Calculated properties

crystal; case; functional; remark; result
a-SiO2 surface at a coverage of 4.1 OH/nm²; band of the O-H stretch of OH bonded to Si (2 modes per cell) at the reacting site after the step O-H* + O-MoOCl3* → (O)2MoOCl2* + HCl (earlier: MoOCl4 binds at O-H and loses Cl as HCl), 1.5 nm² supercell; rev-vdW-DF2; "not checked against measurements; one small patch, and a learned potential made the glass; the product may have lower forms"; IR band intensity per simulation cell (electric field along the surface normal) 40 km/mol
clean Ru(0001) surface; "band of the antisymmetric N-C stretch of CH3 bonded to N (mixed with the rock of CH3 bonded to N; the higher in wavenumber of 2 such; 4 modes per cell) at the reacting site after the step Ta(NMe2)5 → Ta(NMe2)4* + NMe2*, 1.0 nm² supercell"; r2SCAN+rVV10; "not checked against measurements; the product may have lower forms"; IR band intensity per simulation cell (electric field along the surface normal) 1.9 km/mol
β-Si3N4(0001) with 6.0 NH2/nm² and 6.0 NH/nm²; "band of the N-H stretch of weakly hydrogen-bonded NH2 bonded to Hf and Si (the lower in wavenumber of 2 such; one mode per cell) at the reacting site after the step N-H* + HfBr4 → N-HfBr3* + HBr, 1.5 nm² supercell"; rev-vdW-DF2; "not checked against measurements; the product may have lower forms"; IR band intensity per simulation cell (electric field along the surface normal) 36 km/mol
a-InGaZnO4 surface at a coverage of 6.9 OH/nm²; "band of the rock of CH2 bonded to C and Zn (mixed with the rock of CH3 bonded to C; one mode per cell) at the reacting site before the step O-H* + O-ZnEt* → (O)2Zn* + C2H6 (earlier: ZnEt2 binds at O-H and loses Et as C2H6), 1.2 nm² supercell"; DFT (PBEsol); "not checked against measurements; one small patch, and a learned potential made the glass; rough, from few k-points"; infrared band strength per cell, summed over the two in-plane axes 31 km/mol
hydroxylated monoclinic HfO2(-111), with 2.3 terminal OH and 2.3 bridging OH per nm²; "band of the Si-O stretch of O bonded to three Hf and Si (mixed with the Hf-O stretch of O bonded to Hf and Si; one mode per cell) at the reacting site after the step O-H* + Si(nPr)Cl3 → O-Si(nPr)Cl2* + HCl, 1.3 nm² cell"; DFT (PBEsol); "not checked against measurements; the product may have lower forms"; IR band intensity per simulation cell (electric field along the surface normal) 72 km/mol
(0001)-oriented α-Al2O3 with a hydroxylated surface (15.3 bridging OH sites/nm²); "band of the torsion of CH3 bonded to Si (mixed with the skeletal bend at OH bonded to two Al; skeletal bend at Al bonded to six O; 4 modes per cell) at the reacting site before the step O-SiMe3* + Al2Me6 → O-Al2Me5* + SiMe4 (earlier: SiMe3(NMe2) binds at O-H and loses NMe2 as HNMe2), 1.4 nm² supercell"; DFT (PBEsol); "not checked against measurements; less sure, as it couples to atoms that were held; rough, from few k-points"; infrared band strength per cell, summed over the two in-plane axes 43 km/mol
otherwise hydrogen-terminated Si(111) surface; band of the umbrella of SiH3 bonded to Si (2 modes per cell) at the reacting site after the step Si2H6(g) → SiH3* + SiH3* (at two neighbouring top atoms (bare Si and bare Si)), 1.2 nm² supercell; rev-vdW-DF2; "not checked against measurements; the product may have lower forms"; IR band intensity per simulation cell (electric field along the surface normal) 170 km/mol
Ir(111), with a quarter layer of O in fcc hollows (2×2); "band of the skeletal bend at CH bonded to two C and Ru (mixed with the antisymmetric Ru-C stretch of CH bonded to two C and Ru; the 3rd highest in wavenumber of 3 such; 2 modes per cell) at the reacting site after the step Ru(EtCp)2 → C14H17Ru* + H* (Ru(EtCp)2 dissociates at a C-H bond of an ethyl's CH3), 1.0 nm² cell"; r2SCAN+rVV10; "not checked against measurements; the product may have lower forms"; IR band intensity per simulation cell (electric field along the surface normal) 0.1 km/mol
OH/H-terminated AlN(10-10) (one OH on each surface Al, one H on each surface N); "band of the bend of OH bonded to Al (mixed with the Al-O stretch of OH bonded to Al; 4 modes per cell) at the reacting site before the step O-H* + HfCl4 → O-HfCl3* + HCl, 0.9 nm² supercell"; r2SCAN+rVV10; not checked against measurements; IR band intensity per simulation cell (electric field along the surface normal) 62 km/mol
otherwise chlorine-saturated 2×1 germanium (001) surface; band of the umbrella of SiH3 bonded to Ge (one mode per cell) at the reacting site after the step SiH4(g) → SiH3* + H* (at the two atoms of one dimer (bare Ge and bare Ge)), 2.6 nm² supercell; DFT (PBEsol); "not checked against measurements; the product may have lower forms"; IR band intensity per simulation cell (electric field along the surface normal) 68 km/mol
OH-functionalized 4H-SiC(0001) with one group per top-layer Si atom; "band of the bend of OH bonded to Si (the 2nd highest in wavenumber of 4 such; one mode per cell) at the reacting site after the step O-H* + Hf(NMe2)4 → O-Hf(NMe2)3* + HNMe2, 1.0 nm² supercell"; r2SCAN+rVV10; "not checked against measurements; an idealized termination; the product may have lower forms"; IR band intensity per simulation cell (electric field along the surface normal) 41 km/mol
bare Mo(110); "band of the symmetric stretch of H bonded to Mo and Si (mixed with the antisymmetric stretch of H bonded to Mo and Si; one mode per cell) at the reacting site after the step SiH3* → SiH2* + H* (earlier: SiH4 dissociates at its bond to H), 1.1 nm² cell"; rev-vdW-DF2; "not checked against measurements; the product may have lower forms"; IR band intensity per simulation cell (electric field along the surface normal) 9.0 km/mol
clean Al(111) surface; "band of the antisymmetric Mo-F stretch of F bonded to Al and Mo (mixed with the motion of the slab's own bonds; 2 modes per cell) at the reacting site after the step MoF6 → MoF5* + F*, 1.1 nm² supercell"; r2SCAN+rVV10; "not checked against measurements; the product may have lower forms; less sure, as it couples to atoms that were held"; IR band intensity per simulation cell (electric field along the surface normal) 0.2 km/mol